Calculated properties

Task: estimate the DFT-PBEsol result for CoNRhSr2 (P4/mmm, no. 123).
Answer: stiffness matrix element C33 306.1 GPa, stiffness matrix element C44 24.75 GPa, maximum local spin moment 1.651 μ_B, ν_H 0.283, longitudinal sound velocity v_l (polycrystalline) 4.590 km s⁻¹ and polycrystalline shear wave velocity 2.524 km s⁻¹

Task: estimate the SOGGA result for Cd5MgSe4Te2 (P3m1, no. 156).
Answer: stiffness matrix element C33 73.50 GPa, stiffness matrix element C44 11.91 GPa, ν_H 0.369, longitudinal sound velocity v_l (polycrystalline) 3.493 km s⁻¹, polycrystalline shear wave velocity 1.589 km s⁻¹ and Debye temperature from elastic wave velocities 172.6 K

Task: estimate the HSEsol result for Ba2SrTlO (P4/mmm).
Answer: stiffness matrix element C33 70.29 GPa, stiffness matrix element C44 26.48 GPa, ν_H 0.251, longitudinal sound velocity v_l (polycrystalline) 3.252 km s⁻¹, polycrystalline shear wave velocity 1.875 km s⁻¹ and Debye temperature from elastic wave velocities 198.4 K

Q: What does DFT-r2SCAN give for Li2NbS4V (P-6m2, no. 187)?
A: The stiffness matrix element C33 is 142.3 GPa, the stiffness matrix element C44 is 50.69 GPa, the ν_H is 0.208, the longitudinal sound velocity v_l (polycrystalline) is 6.571 km s⁻¹, the polycrystalline shear wave velocity is 3.988 km s⁻¹ and the Debye temperature from elastic wave velocities is 528.8 K.

Q: What does DFT-r2SCAN give for Al2GaNi4Y (R-3m, no. 166)?
A: The stiffness matrix element C33 is 163.6 GPa, the stiffness matrix element C44 is 61.72 GPa, the ν_H is 0.289, the longitudinal sound velocity v_l (polycrystalline) is 5.688 km s⁻¹, the polycrystalline shear wave velocity is 3.098 km s⁻¹ and the Debye temperature from elastic wave velocities is 423.6 K.

Q: What does rev-vdW-DF2 give for Cl3GeH4N (R3, no. 146) (cell parameters taken from H4SnNCl3)?
A: The stiffness matrix element C33 is 5.96 GPa, the stiffness matrix element C44 is 5.08 GPa, the ν_H is 0.204, the longitudinal sound velocity v_l (polycrystalline) is 2.394 km s⁻¹, the polycrystalline shear wave velocity is 1.460 km s⁻¹ and the Debye temperature from elastic wave velocities is 180.3 K.

Task: estimate the DFT-r2SCAN result for GaPtV (P63/mmc, no. 194) (remark: not the ground state; doubtful).
Answer: stiffness matrix element C33 297.8 GPa, stiffness matrix element C44 29.90 GPa, ν_H 0.375, longitudinal sound velocity v_l (polycrystalline) 4.755 km s⁻¹, polycrystalline shear wave velocity 2.126 km s⁻¹ and Debye temperature from elastic wave velocities 294.0 K

Task: estimate the DFT-PBEsol result for Pb4S3Se2Zn (I4/mmm, no. 139).
Answer: stiffness matrix element C33 91.56 GPa, stiffness matrix element C44 2.73 GPa and ν_H 0.334